Calculated properties

formula  system  functional  carbon-aluminum distance in the transition-state geometry, for the bond that forms [Å]  zinc-fluorine distance in the transition-state geometry, for the bond that forms [Å]  zinc-carbon distance in the transition-state geometry, for the bond that breaks [Å]  fluorine-aluminum distance in the transition-state geometry, for the bond that breaks [Å]  minimum possible magnitude of the TS imaginary frequency [cm-1]
surface-fluorinated α-Al<sub>2</sub>O<sub>3</sub>(0001), 15.3 F nm⁻²  ligand transfer F* + Zn(CH3)2 → CH3* + ZnF(CH3), which hands CH3 to a top Al atom (originally bonded to 3 O and 3 F), A = 1.37 nm² per surface cell  r2SCAN+rVV10  2.00  2.10  2.25  1.73  55